Simulation summary

Compound  Space group  Case  Method  Remark  Result
gas-phase reaction Rh(EtCp)(chd) → Rh(cyclo[CH2CHCHCHCHCH])(EtCp) + H  -  chd: 1,3-cyclohexadiene  a collision-limit estimate on ωB97M(2)//PBE0-D3(BJ) with Lindemann falloff  not checked against measurements  log k upper limit (base 10, k in s⁻¹) at 300 °C and 100 Pa N2 -14.8
gas-phase reaction ZnCl(OEt) → ZnHCl + MeCHO  -  -  PBE0-D3(BJ)  -  imaginary frequency of the transition state (absolute value) 609 cm⁻¹; r‡(C···H), breaking 1.659 Å; r‡(Zn···O), breaking 1.991 Å; TS Zn-H bond distance (bond being made) 1.641 Å
non-crystalline In2O3  -  In atom (bonded to 4 O; to 5 O without the defect; 2.33 Å from the defect) at an O vacancy (charge 0; the missing O was bonded to 3 In; nearest metals In at 1.7 Å, In at 2.1 Å, In at 2.3 Å, In at 3.3 Å and In at 4.0 Å)  HSE06 on r2SCAN geometries  such values missed their lab check, which had only other elements; a learned potential made the glass; the structure isn't a minimum in HSE06; it may ionize in a larger cell  indium-115 quadrupolar coupling C_Q 246 MHz
GaSb-I  -  As at an interstitial site, under the most favourable growth conditions for the dopant, Δμ_As = -0.46 eV relative to the elemental phase  r2SCAN+rVV10 with HSE06 band edges + a polaron self-interaction correction  an unsure finite-size correction; a lower state may be missing; not checked against measurements  defect formation energy of the 0 charge state for E_F at the valence band edge 3.31 eV
ordinary near-interface As–As bond in Al2O3/In0.5Ga0.5As(001) (As-terminated substrate)  -  1.2 Å into the In0.5Ga0.5As from interface 1, the upper As-terminated (001) face of In0.5Ga0.5As against Al2O3, total charge 0, reaction: among the atoms of As-As + H2O, a step that breaks As-Al and O-H and forms As-H  HISS + transition-state theory with a kT/h prefactor  one path at one site in one model; a more direct path may be much lower; not checked against measurements  log10 of the ZPE-corrected forward rate constant in s⁻¹ at 125 °C 8.1; log10 of the ZPE-corrected forward rate constant in s⁻¹ at 400 °C 10.3; log10 k_−1 (k_−1 in s⁻¹, reverse step, ZPE-corrected) at 125 °C 0.2; log10 k_−1 (k_−1 in s⁻¹, reverse step, ZPE-corrected) at 400 °C 5.6
wurtzite GaN  P63mc  Ta replacing Ga, N↑ − N↓ equivalent to 0 μB at q = +2 and 1 μB at q = +1  HISS  such barriers missed their lab check, and real ones can be far lower  ΔE_b for e⁻ capture (Marcus), initial charge state +2 0.00 eV; classical thermal barrier for hole capture from the 1D configuration-coordinate model, starting charge state +1 2.18 eV; Marcus-theory energy barrier to hole capture, initial charge +1 2.17 eV
gas-phase dipolar dissociation e⁻ + AuCl(C2H4) → AuCl⁻ + C2H4⁺ + e⁻  -  -  CCSD(T)//ωB97X-D3(BJ)  not checked against measurements  thermochemical threshold E_th(0 K) 10.39 eV
solid In2(C7H10F6NO2)2(Me)4 (C7H10F6NO2 has SMILES COCCNCC([O-])(C(F)(F)F)C(F)(F)F)  -  molecular crystal, sp. gr. P21/c, Z(primitive) = 2  rev-vdW-DF2  -  mean distance between bonded indium and oxygen atoms 2.346 Å; mean distance between bonded indium and carbon atoms 2.160 Å; mean distance between bonded indium and nitrogen atoms 2.497 Å; shortest C···H contact between neighbouring molecules 2.63 Å; shortest O···H contact between neighbouring molecules 2.50 Å; nearest H–H distance between neighbouring molecules 2.24 Å
clean (100)-oriented TiN surface  -  (1-ethyl-1,4-cyclohexadiene)(ethylbenzene)ruthenium adsorbed on a full inhibitor layer of ethanol (bound by EtOH → C2H5O* + ½ H2; 6.7 per nm²), in-plane cell area 1.78 nm²  r2SCAN+rVV10  its electronic state is in doubt  interatomic distance of the closest molecule–inhibitor hydrogen–hydrogen pair 2.20 Å; precursor Ru height above the top non-hydrogen atom of the undisturbed layer 4.2 Å; Q_Bader(adsorbate) 0.00 e
(21-33) twin interface in hcp Zr  -  -  LAK + Landauer transport  the same calculation in r2SCAN missed its lab check; may depend on the cell's size  specific resistance 2.71 fΩ m²; mean probability of electron backscattering at the interface 57.3 %; area-normalized Landauer conductance 0.2115 ×10¹⁵ S/m²
polar orthorhombic Hf0.5Zr0.5O2 (space group 29) with cation-site Ba at 3.12% and compensating O vacancies on 1.56% of the O sublattice  -  (111) film, 0% biaxial strain, one Zr16Hf15BaO63 SQS  DFT (PBEsol)  not checked against measurements  cell parameter a 5.261 Å; unit-cell dimension along the b axis 5.040 Å; lattice parameter c 5.080 Å
InGaZnO4  P2/m  H at an interstitial site, net charge +1, row-wise ordering of Ga and Zn atoms  DFT (r2SCAN)  -  average Bader charge of 2 O atoms 3.5 Å from the defect center -1.30 e; average Bader charge of 7 O atoms 3.6 Å from the defect center -1.30 e; Bader atomic charge at a single Ga site (distance to defect centre: 3.6 Å) 1.90 e
gas-phase ion-pair formation e⁻ + AsHPh → AsPh⁺ + H⁻ + e⁻  -  -  B2GP-PLYP-D3(BJ)//ωB97X-D3(BJ)  not checked against measurements  thermochemical threshold E_th(0 K) 9.92 eV
aqueous cleavage of the Si-N bond of SiF3-N(SiH3)2 (a cluster model of silicon nitride) by NH2OH (by its O)  -  explicit solvation by 3 further H2O, 1 mol dm⁻³ etchant, by an associative mechanism  ωB97M-V/SMD//B3LYP-D4  this method missed its lab check; ωB97M-V's Si-N barriers are far below those from measured etch rates  Gibbs free energy barrier at 25 °C (largest rise from the reactants or any preceding minimum) 56.9 kJ/mol; decadic logarithm of the Eyring–Polanyi rate per bond in s⁻¹ at 25 °C with etchant at 1 mol dm⁻³ 2.8
clean Co(0001) surface  -  Cl atom (bonded to 3 Co of the surface; one of 2 alike) of reacted SiCl4 (split into Cl2Si (on Co) and 2 × Cl (on Co)), at a coverage of 1.19/nm²  r2SCAN on r2SCAN+rVV10 geometries  other products may be lower  ground-state QTAIM charge of Cl -0.53 e; net Bader charge of the core-ionized chlorine atom, core-hole charge included -0.04 e; Bader electrons gained by the adsorbate upon core-hole creation (overestimates the charge transfer) 0.60; highest minus lowest initial-state Cl 2p3/2 core-level shift (CLS) among like atoms 0.10 eV
dissociative electron ionisation of isolated GaCl3(PH3) (products: GaCl3, PH3⁺, 2 e⁻)  -  -  PBE0-D3(BJ)//ωB97X-D3(BJ)  not checked against measurements  thermochemical threshold E_th(0 K) 10.46 eV
the gas-phase reaction RuO4 + Si(OH)(CH3)(OSiH3)2 → RuO3(OSi(CH3)(OSiH3)2)(OH)  -  second reactant: a molecular model of a silanol beside a methyl; surface modeled: a low-k organosilicate  ωB97X-D3(BJ)  a species has a lower, rearranged form  hydrogen–oxygen distance across the broken bond in the product 1.86 Å; BO_Mayer(H–O) of the broken bond in the product 0.02; r_Ru–O (new bond, product geometry) 1.97 Å; Mayer bond order of the new Ru-O bond in the product 0.72; r_H–O (new bond, product geometry) 0.98 Å; Mayer bond order of the new H-O bond in the product 0.93
gaseous IrO3  -  name: iridium trioxide  ωB97X-D3(BJ)  -  minimum center–ligand bond length r(Ir–O) 1.677 Å; longest centre–ligand distance r_max(Ir–O) 1.710 Å; narrowest O–Ir–O angle 111 degrees; widest O–Ir–O angle 125 degrees
monoclinic HfO2  -  native Hf interstitial, N↑ − N↓ equivalent to 0 μB at q = +2 and 1 μB at q = +1  HISS  a lower electronic state was found; the host also self-traps holes; such values missed their lab check  photon energy of vertical emission on hole capture at charge +1, if radiative 4.11 eV; vertical excitation energy from the VBM to the defect level, initial charge state +2 5.79 eV
isolated system of one neutral helium atom and one neutral osmium atom  -  lowest-energy state found, with respect to the isolated atoms  scalar-relativistic PBE0  not checked against measurements  interaction energy at a separation of 0.1 Å 9337.8 eV; interaction energy at a separation of 0.125 Å 6375.8 eV; interaction energy at a separation of 0.15 Å 4548.6 eV; interaction energy at a separation of 0.2 Å 2517.3 eV; interaction energy at a separation of 0.25 Å 1530.0 eV; interaction energy at a separation of 0.3 Å 1001.5 eV
In-Ga-Zn oxide (amorphous, 1:1:2 metal atomic ratio)  -  O atom (bonded to 2 Ga and 1 Zn; 3.24 Å from the defect) at an O vacancy (charge +2; the missing O was bonded to 2 Ga and 1 Zn; nearest metals Zn at 1.9 Å, Ga at 2.2 Å, Zn at 2.5 Å, Zn at 2.6 Å and Ga at 2.9 Å)  LAK on r2SCAN geometries  such values missed their lab check; a learned potential made the glass; includes a lasting rearrangement of the glass  ¹⁷O quadrupole coupling C_Q (eQV_zz/h) -2.88 MHz
Ge-I  -  Si at an interstitial site, charge state +2, free-carrier scattering neglected, defect concentration 1 × 10²⁰ cm⁻³  r2SCAN + T-matrix and Boltzmann transport  this method missed its lab check on dopants that give free carriers  lattice thermal conductivity κ_L at 200 K 60.7 W/(m·K); lattice thermal conductivity κ_L at 400 K 31.7 W/(m·K); lattice thermal conductivity κ_L at 600 K 21.8 W/(m·K)
the gas-phase reaction NbI5 → NbI4 + I  -  -  a collision-limit estimate on ωB97M(2)//PBE0-D3(BJ)  not checked against measurements  upper limit of log10 k∞ (k∞ in s⁻¹) at 200 °C 1.8; upper limit of log10 k∞ (k∞ in s⁻¹) at 300 °C 4.4; upper limit of log10 k∞ (k∞ in s⁻¹) at 400 °C 6.3
an intermediate of the gas-phase protolysis PtCl2(CO)2 + CH3CH(CH3)OH → Pt(CH3CH(CH3)O)Cl(CO)2 + HCl  -  singlet, whose only reacting bonds are the old H-O and the new Pt-O  PBE0-D3(BJ)//ωB97X-D3(BJ)  not checked against measurements  enthalpy change from the free reactants at 298 K 57.6 kJ/mol